Calculated properties

compound, space group, case, theory, result
GePdSe4, "P2/m, No. 10", -, PBEsol+DMFT, maximum long-time d-shell magnetic moment in the paramagnetic phase 0.024 μB; highest instantaneous on-site magnetic moment of the d electrons 0.961 μB; quasiparticle mass renormalization 1.012
D019 InTi3, -, -, PBEsol+DMFT, maximum long-time d-shell magnetic moment in the paramagnetic phase 0.240 μB; highest instantaneous on-site magnetic moment of the d electrons 1.693 μB; quasiparticle mass renormalization 1.310
CaFeGe2Ir, "C2, No. 5", -, PBEsol+DMFT, maximum long-time d-shell magnetic moment in the paramagnetic phase 1.642 μB; highest instantaneous on-site magnetic moment of the d electrons 2.239 μB; quasiparticle mass renormalization 2.711
Au2Co2O6Te, "C2/m, No. 12", +4.5% biaxial strain in the (010) plane, PBEsol+DMFT, maximum long-time d-shell magnetic moment in the paramagnetic phase 2.882 μB; highest instantaneous on-site magnetic moment of the d electrons 2.905 μB